DFT results

## sapphire (alumina), C atom occupying an Al lattice site adjacent to a N atom occupying an O lattice site, charge -2, atom: C with 1 N at 1.22 Å, part of the defect
r2SCAN ΔSCF results
remark: such values missed their lab check; less sure, as charge may have moved towards the hole
core-level C 1s binding-energy shift (relative to C on Al's site at charge +1): -7.14 eV
final-state (screening) part of the C 1s shift (relative to C on Al's site at charge +1): 0.16 eV

## β-Si3N4(0001) with 6.0 NH2 and 6.0 NH per nm², C atom (in C8H11O2Si; bonded to 3 H and O; one of 2 alike) of the adsorbed product of the step N-H* + SiPh(OMe)3 → N-SiPh(OMe)2* + MeOH, coverage 0.67 per nm²
r2SCAN ΔSCF on r2SCAN+rVV10 geometries results
remark: not checked against measurements; the product may have lower forms
core-level C 1s binding-energy shift (relative to C bonded to 3 H and O in gaseous SiPh(OMe)3): -1.49 eV
initial-state part of the C 1s shift (relative to C bonded to 3 H and O in gaseous SiPh(OMe)3): -0.44 eV
final-state (screening) part of the C 1s shift (relative to C bonded to 3 H and O in gaseous SiPh(OMe)3): -1.05 eV

## Si(100)-(2×1), with one H on each dimer atom, C atom (in C6H15O3Si; bonded to 2 H, O and C; one of 3 alike) of the adsorbed product of the step Si-H* + Si(OEt)4 → Si-Si(OEt)3* + EtOH, coverage 0.85 per nm²
PBEsol ΔSCF on r2SCAN+rVV10 geometries results
remark: not checked against measurements; the product may have lower forms
core-level C 1s binding-energy shift (relative to C bonded to 2 H, O and C in gaseous Si(OEt)4): -0.99 eV

## hydroxylated ($\bar{1}$11) face of monoclinic-phase HfO$_2$ bearing 2.3 terminal and 2.3 bridging OH groups per square nanometer, C atom (in C3H5O2; bonded to 3 H and C) of reacted EtCOOH (split into C3H5O2 (on Hf) and H (on O)), coverage 0.76 × 10¹⁴ cm⁻²
HSE06 ΔSCF on r2SCAN+rVV10 geometries results
remark: not checked against measurements; other products may be lower
core-level C 1s binding-energy shift (relative to C bonded to 3 H and C in gaseous EtCOOH): -0.60 eV

## Ru(0001)-p(2×2)-O (θ = 1/4, hcp sites), C atom (in C10H9Ru; bonded to 2 C and Ru, and to 3 Ru of the surface) of the adsorbed product of the step RuCp2 → C10H9Ru* + H* (RuCp2 dissociates at a C-H bond of a ring), coverage 0.99 × 10¹⁴ cm⁻²
PBEsol ΔSCF on r2SCAN+rVV10 geometries results
remark: not checked against measurements; the product may have lower forms
core-level C 1s binding-energy shift (relative to C bonded to H, 2 C and Ru in gaseous RuCp2, after adding the adsorbate-free surface's work function): -0.34 eV

## Mo(110), with half a layer of O in threefold hollows (2×1), C atom (in C8H8O2Ru; bonded to O and Ru) of reacted tricarbonyl(1,3-cyclohexadiene)ruthenium (split into C8H8O2Ru (on Mo and O) and CO (on Mo)), coverage 0.89 per nm²
RPBE ΔSCF on r2SCAN+rVV10 geometries results
remark: not checked against measurements; other products may be lower
core-level C 1s binding-energy shift (relative to C bonded to O and Ru in gaseous Ru(chd)(CO)3, after adding the adsorbate-free surface's work function): -2.14 eV

## clean a-InGaZnO$_4$ slab, C atom (in C5HF6O2; bonded to O and 2 C; one of 2 alike) of reacted hexafluoroacetylacetone (enol) (split into C5HF6O2 (on In and Zn) and H (on O)), coverage 0.86 × 10¹⁴ cm⁻²
HSE06 ΔSCF on r2SCAN+rVV10 geometries results
remark: not checked against measurements; one small patch, and a learned potential made the glass; other products may be lower; less sure, as electrons probably drifted into a level that the hole pulls down
core-level C 1s binding-energy shift (relative to C bonded to O and 2 C in gaseous Hhfac, 1.23, 1.43 and 1.54 Å from its heavy neighbours): -0.84 eV

## amorphous SiO2 with 4.1 Si-CH3 per nm², C atom (in a molecule with no bond to the surface; bonded to 3 H and N; one of 4 alike) of intact adsorbed Hf(NEtMe)4, coverage 0.69 per nm²
PBEsol ΔSCF on r2SCAN+rVV10 geometries results
remark: not checked against measurements; one small patch, and a learned potential made the glass
core-level C 1s binding-energy shift (relative to C bonded to 3 H and N in gaseous Hf(NEtMe)4): -0.70 eV